DFT results

| crystal | space group | system | method | remark | result |
|---|---|---|---|---|---|
| hydroxylated monoclinic HfO2(-111), with 2.3 terminal OH, 2.3 bridging OH and 2.3 H2O per nm² | - | Si atom (bonded to 3 C and Cl) of intact adsorbed SiMe3Cl, coverage 0.76 per nm² | HSE06 ΔSCF on r2SCAN+rVV10 geometries | not checked against measurements | core-level shift (CLS) of Si 2p3/2 relative to the Si atom with 3 C and one Cl as nearest neighbors in the free Me3SiCl molecule -0.34 eV |
| intermediate in the aqueous cleavage of the B-O bond of B(OH)2-OSi(OH)3 (a cluster model of borosilicate glass) by HF2⁻ | - | 1 further explicit water, etchant at 1 mol/L, associative path; at this point: adduct | B3LYP-D4/C-PCM | - | B–O distance to the leaving group 1.446 Å; B–F distance to the incoming group 1.434 Å; angle of the new bond relative to the bond to the leaving group 108 deg |
| near-interfacial O_i defect in an a-ZrO2/a-Al2O3 stack | - | at a depth of 1.5 Å in amorphous Al2O3 from interface 1, first shell of 1 Al + 3 Zr for defect charge +2 and 3 Al + 1 Zr for -2 | HSE06 | one site in one model | net spin magnetic moment in charge state 0 0.00 μ_B; distance from the O atom to its nearest bonded neighbour, O, charge state 0 1.421 Å; IAO atomic charge of O for the defect in charge state 0 -0.43 e |
| H* on N-precovered, Si-terminated tetragonal WSi2(112) (9.6 N/nm²) | - | lateral cell area: 1.24 nm² | rev-vdW-DF2 | the surface itself rearranges; the layer has a lower arrangement that the search missed; may include a further rebuilding of the surface | d_min(H–Si), adsorbate H to surface Si 1.48 Å |
| amorphous In-Ga-Zn-O (In:Ga:Zn = 1:3:6) | - | Zn atom (neighbours O at 1.90, 1.98, 2.03 and 2.04 Å; nearest metal Zn at 2.69 Å), defect-free, melt-quenched sample 7 | HSE06 ΔSCF on r2SCAN geometries | not checked against measurements; a learned potential made the glass | core-electron binding energy shift ΔCEBE of Zn 2p from the Zn mean in the defect-free film 0.45 eV |
| amorphous ternary oxide containing indium and zinc in a mole ratio of 2 to 1 | - | In atom (bonded to 6 O; 3.64 Å from the defect) at an O vacancy (charge +2; the missing O was bonded to 3 In; nearest metals In at 1.9 Å, In at 2.2 Å, In at 2.5 Å, In at 3.0 Å and In at 3.2 Å) | r²SCAN | not checked against measurements; a learned potential made the glass; without the cell's charged background, about 0.2 eV higher per unit of positive charge; with the core hole its sign may differ | In 1s XPS binding energy shift (initial-state approximation) referenced to the mean of all In sites in the defect-free film -0.33 eV; initial-state In 1s core-level binding energy shift relative to the same atom in the defect-free structure -0.12 eV |
| adsorbate-free Co(0001) | - | C atom (bonded to 3 H and C; one of 2 alike) of intact adsorbed iPrOH, adsorbate coverage of 1.19 per nm² | PBEsol ΔSCF on r2SCAN+rVV10 geometries | not checked against measurements; the hole is probably overscreened in this small cell | core-level C 1s binding-energy shift (relative to C bonded to 3 H and C in gaseous iPrOH, a mean over 2 such atoms, after adding the adsorbate-free surface's work function) -0.84 eV |
| H2O(a) → OH(a) + H(a) on the Rh(100) facet | - | - | rev-vdW-DF2 | this method missed its lab check | Ea from the adsorbed reactant 0.62 eV; apparent activation barrier, referenced to the gas-phase reactant 0.10 eV |
| wet-etch step in which aqueous HF2⁻ breaks the Sn-O bond of the SnO2 cluster model Sn(OH)F2-OSn(OH)3 | - | 3 added explicit waters, c(etchant) = 1 mol/L, via initial addition of the new group to the metal | ωB97M-V/C-PCM//B3LYP-D4 | this method missed its lab check; includes the metal's uptake of water; the metal may hold too few waters; forms with a further bridge, which can be much lower, were left out | ΔGPC relative to isolated reactants (T = 25 °C) -199.1 kJ mol⁻¹ |
| gas-phase proton-transfer reaction Ti(OH)F3 + H2O → Ti(OH)2F2 + HF | - | - | PBE0-D3(BJ)//ωB97X-D3(BJ) | the same calculation in ωB97M-V missed its lab check on transition metals' reaction enthalpies | ΔrH(298 K) 42.5 kJ mol⁻¹ |
| α-cristobalite SiO2(101) surface with 4.9 single silanol groups per nm² | - | band of the Si-O stretch of OH bonded to Hf and Si (one mode per cell) at the reacting site before the step O-HfI3* + H → O-HfI2* + HI (earlier: HfI4 binds at O-H and loses I as HI), A_cell = 1.6 nm² | r2SCAN+rVV10 | - | average length of the bonds undergoing the stretching vibration 1.679 Å; Cartesian force constant of the bonded pair projected onto the bond axis 18.0 eV/Å² |
| fluorine incorporated in place of oxygen in an amorphous oxide of In, Ga and Zn in the atomic ratio 1:4:1 | - | mean over sites, EF = E_CBM, vs. ½F2 and ½O2 | HSE06 | a learned potential made the glass; not checked against measurements | defect formation energy, q = +1 -0.44 eV |
| Sn-substituted GaAs (F-43m, 1.56% Sn occupancy on the As site, 3.4×10²⁰ cm⁻³) | - | periodically repeated neutral dopants, lattice constants fixed at the undoped r2SCAN values, no SOC | LAK on r2SCAN geometries | not checked against measurements; its carriers are neither clearly free nor bound | CBM energy of the doped crystal relative to the pristine CBM, after alignment at the host cores 0.031 eV; retained spectral weight at the conduction band minimum (CBM) 95 %; Sn share of the CB edge 0.2 % |
| cluster of 6 Re atoms on Cu(100) | - | not reacted with the substrate | RPBE | the same calculation in r2SCAN+rVV10 missed its lab check | ΔE(upright or heaped − flat-lying) 0.06 eV |
| MoO2Cl2 on H-terminated GaN(0001) with 0.75 ML H relative to the top-layer Ga atoms | - | molecular adsorption, coverage 0.95 nm⁻² | r2SCAN+rVV10 | the slab has an unscreened polarization field; at best metastable, as a reacted form is lower in r2SCAN+rVV10; a bond of the surface opens | d_min(O_ads-Ga_surf) 2.05 Å; d_min(Mo_ads-H_surf) 1.93 Å; largest change in Mo-O bond length on adsorption 0.051 Å; largest change in Mo-Cl bond length on adsorption 0.022 Å |
| ordered Hf0.5Zr0.5O2 | Pc | La–W complex (LaHf–WHf), polar orthorhombic phase, Hf and Zr in alternate (001) planes, charge -2, spin 3/2, about C1 symmetry, nucleus: W with 6 O at 2.07 to 2.19 Å, part of the defect and with the most spin | DD-PBE0 on HSE06 geometries | transition-metal guests' couplings missed their lab check; the orbital term is left out, and may be large; the isotropic part lacks core polarization | dipolar hyperfine constant T(¹⁸³W) (A∥ = A_iso + 2T) -2.53 MHz |
| molybdenum (Mo) | Im-3m | B-H interstitial pair, 108-site cell, d(B–H) = 3.60 Å, 1 host neighbor in common, CN(B–Mo) = 6, CN(H–Mo) = 4 | PBEsol on rescaled r2SCAN geometries | not checked against measurements | binding energy Eb (positive values indicate an attractive interaction) 0.086 eV |
| TS for inward diffusion of N into FM Ni(111) | - | 4.2 nitrogen atoms per square nanometre adsorbed (2 per cell), the most weakly bound one between its most stable site up to 2.15 Å deep and its most stable site 2.15 to 4.3 Å deep, the others staying on the surface | rev-vdW-DF2 | - | lower of the two N vibrational frequencies perpendicular to the path (host atoms fixed) 776 cm-1; N vibrational frequency (higher of two transverse modes, frozen lattice) 793 cm-1 |
| amorphous In-Ga-Zn-O (In:Ga:Zn = 1:2:1) | - | O atom (bonded to 1 In and 2 Ga at 1.84 to 2.18 Å), defect-free, melt-quenched sample 5 | HSE06 on r2SCAN geometries | such values missed their lab check; a learned potential made the glass | NQCC C_Q for ¹⁷O 6.01 MHz |
| amorphous ternary oxide containing indium and gallium in a mole ratio of 1 to 5 | - | O atom (bonded to 3 Ga; 2.50 Å from the defect) at an O vacancy holding two H (charge +2; as one H on metal and a hydroxyl; the missing O was bonded to 3 Ga; nearest metals Ga at 1.8 Å, Ga at 2.1 Å, Ga at 2.1 Å, Ga at 3.1 Å and Ga at 3.6 Å) | r²SCAN | not checked against measurements; a learned potential made the glass; without the cell's charged background, about 0.2 eV higher per unit of positive charge; with the core hole its sign may differ | O 1s XPS binding energy shift (initial-state approximation) referenced to the mean of all O sites in the defect-free film 0.23 eV; initial-state O 1s core-level binding energy shift relative to the same atom in the defect-free structure 0.01 eV |
| tungsten (W) | Pm-3n | A15-type, [110] tensile loading, transverse and shear stresses relaxed | r²SCAN | - | tensile modulus at low strain 332 GPa |
| O interstitial defect in a low-density amorphous InGaZnO4 network (5.53 g cm⁻³) | - | site-averaged | HSE06 (relaxed in HSE06) + transition-state theory with r2SCAN prefactors | a learned potential made the glass; not checked against measurements; it may sooner change its charge at most sites; a lower hop is often missed | log₁₀ of the minimum-barrier O–O bond-hopping rate to another pair of O (per s), charge 0, at 100 °C -7.4; log₁₀ of the minimum-barrier O–O bond-hopping rate to another pair of O (per s), charge 0, at 250 °C -1.5; log₁₀ of the minimum-barrier O–O bond-hopping rate to another pair of O (per s), charge 0, at 400 °C 1.8 |
| ruthenium (Ru) | P63/mmc | K diffusion via vacancies, substituting for Ru, as a complex with a vacant Ru site | RPBE on r2SCAN geometries | not checked against measurements | migration energy for three-dimensional diffusion 2.45 eV; peak energy of the highest impurity–vacancy exchange step, measured from the most strongly bound impurity–vacancy pair 2.45 eV; solute–vacancy binding enthalpy at 0 K (positive when the pair is bound) 1.48 eV |
| polar orthorhombic (Pca21) ZrO2 with La on 6.25% of the cation sites and Ta on 6.25% of the cation sites | - | (001) film at +2% biaxial strain, one quasi-random Zr28La2Ta2O64 cell, uniform polarization reversal through the tetragonal structure | GGA-PBEsol | not checked against measurements; the tetragonal structure is distorted | energy difference between the reversed and initial states at fixed dopant positions -6.5 meV per formula unit; half of the polarisation reversal 2P_s along the c-axis 43.2 μC cm⁻² |